Calculated properties

MS0 predicts that Co6BGe2 (P-62m) has a mean density of states in a window of roughly ±0.4 eV centred on E$_{F}$ of 0.448 states/eV per atom, a spin polarization near the Fermi level of -57.92 % and a largest local spin magnetic moment μ$_{spin}$ of 1.378 μB.
HSE06 predicts that Bi substituting for Sn in YZnSn (P63/mmc) (1 in 12) has a mean density of states in a window of roughly ±0.4 eV centred on E$_{F}$ of 0.185 states/eV per atom.
PBEsol predicts that the neutral O interstitial ($\mathrm{O_{i}}$) in Sr$_{2}$Pd$_{3}$AgBi$_{4}$ (P$\bar{4}$m2) (30-atom cell) has a mean density of states in a window of roughly ±0.4 eV centred on E$_{F}$ of 0.425 states/eV per atom.
rMS-RPBEl gives W substituting for Ir in NbIr (P4/mmm) (1 in 16) a mean density of states in a window of roughly ±0.4 eV centred on E$_{F}$ of 0.757 states/eV per atom.
HSE06 predicts that a neutral B-site vacancy (VB) (site 2 of 4) in FeNi$_{5}$B$_{6}$ (Amm2) (36-atom cell) has a mean density of states in a window of roughly ±0.4 eV centred on E$_{F}$ of 0.202 states/eV per atom, a spin polarization near the Fermi level of -2.07 %, a net spin magnetization integrated over the cell of 6.611 μB and a largest local spin magnetic moment μ$_{spin}$ of 2.350 μB.
r2SCAN gives Ta at the Ti position (TaTi) (next to 6 Ge) in Ti$_{3}$SiGe$_{2}$ (P6$_{3}$/mmc) (1 in 18) a mean density of states in a window of roughly ±0.4 eV centred on E$_{F}$ of 0.370 states/eV per atom.
r2SCAN+rVV10 predicts that the neutral Ne interstitial ($\mathrm{Ne_{i}}$) in Y$_{2}$Zn$_{3}$Ge (Fmmm) (36-atom cell) has a mean density of states in a window of roughly ±0.4 eV centred on E$_{F}$ of 0.432 states/eV per atom.
HSE06 predicts that Ag$_{2}$Cu (P$\bar{3}$m1) has a mean density of states in a window of roughly ±0.4 eV centred on E$_{F}$ of 0.229 states/eV per atom.
vdW-DF-C09 gives Cd$_{2}$Ir$_{2}$Al$_{3}$Sn (Cm) a mean density of states in a window of roughly ±0.4 eV centred on E$_{F}$ of 0.345 states/eV per atom.
HSE06 predicts that Sb substituting for Nb (3-fold site) in LiBa5Nb4O15 (R-3m) (1 in 4) has a mean density of states in a window of roughly ±0.4 eV centred on E$_{F}$ of 0.145 states/eV per atom.
MS-B86bl gives a neutral Nb-site vacancy (VNb) in NbWGe$_{2}$Si$_{2}$ (P4mm) (24-atom cell) a mean density of states in a window of roughly ±0.4 eV centred on E$_{F}$ of 0.358 states/eV per atom.
HISS predicts that a neutral Ni-site vacancy ($\mathrm{v_{Ni}}$) in VNiP (P$\bar{6}$2m) (27-atom cell) has a mean density of states in a window of roughly ±0.4 eV centred on E$_{F}$ of 0.334 states/eV per atom.
r2SCAN+rVV10 predicts that Ru at the Al position (RuAl) in 211 MAX phase Nb$_{2}$AlC (1 in 8) has a mean density of states in a window of roughly ±0.4 eV centred on E$_{F}$ of 0.419 states/eV per atom.
HSE06 gives Al at the Ge position (AlGe) in PtNi$_{3}$GeSi$_{3}$ (R3) (1 in 4) (remark: doubtful: the average over energy may be far from the value at the Fermi level itself, and can even change the other way) a mean density of states in a window of roughly ±0.4 eV centred on E$_{F}$ of 0.257 states/eV per atom.
optB88-vdW predicts that Ba$_{2}$NiSbO$_{6}$ (I4/mmm) (remark: doubtful: the average over energy may be far from the value at the Fermi level itself, and can even change the other way) has a mean density of states in a window of roughly ±0.4 eV centred on E$_{F}$ of 0.308 states/eV per atom.
rev-vdW-DF2 predicts that Sc at the Y position (ScY) in La$_{3}$YSb$_{4}$ (Cmmm) (1 in 4) has a mean density of states in a window of roughly ±0.4 eV centred on E$_{F}$ of 0.188 states/eV per atom.
r2SCAN+SOC gives Mo$_{7}$Ni (Im$\bar{3}$m) a mean density of states in a window of roughly ±0.4 eV centred on E$_{F}$ of 0.839 states/eV per atom.
SG4 gives Ge at the C position (GeC) in discandium carbide (Sc$_{2}$C) (P$\bar{3}$m1) (11.1% Ge) a mean density of states in a window of roughly ±0.4 eV centred on E$_{F}$ of 0.860 states/eV per atom.
PBEsol predicts that a neutral Fe-site vacancy (VFe) in Fe$_{4}$Pt$_{3}$Pd (P4/mmm) (32-atom cell) has a mean density of states in a window of roughly ±0.4 eV centred on E$_{F}$ of 0.823 states/eV per atom, a spin polarization near the Fermi level of -34.99 %, a net spin magnetization integrated over the cell of 48.99 μB and a largest local spin magnetic moment μ$_{spin}$ of 3.018 μB.
TM predicts that TiPtSeSTe$_{2}$ (P1) has a mean density of states in a window of roughly ±0.4 eV centred on E$_{F}$ of 0.263 states/eV per atom.
r2SCAN predicts that Pb at the Al position (PbAl) in copper aluminum diselenide (CuAlSe$_{2}$) (R3m) (1 in 7) has a mean density of states in a window of roughly ±0.4 eV centred on E$_{F}$ of 0.168 states/eV per atom.
HSE06 predicts that a neutral Zr-on-Ir antisite (14-fold site) in ZrIr (P21/m) (32-atom cell) has a mean density of states in a window of roughly ±0.4 eV centred on E$_{F}$ of 0.450 states/eV per atom.
optB88-vdW gives Ta at the Nb position ($\mathrm{Ta_{Nb}}$) (site 1 of 3) in Nb$_{3}$V$_{2}$C$_{2}$N$_{3}$ (P3m1) (1 in 12) a mean density of states in a window of roughly ±0.4 eV centred on E$_{F}$ of 0.517 states/eV per atom.
r2SCAN+SOC predicts that a neutral Ir-on-Ta antisite defect (IrTa) in TaWIr$_{6}$ (P4/mmm) (32-atom cell) has a mean density of states in a window of roughly ±0.4 eV centred on E$_{F}$ of 0.532 states/eV per atom.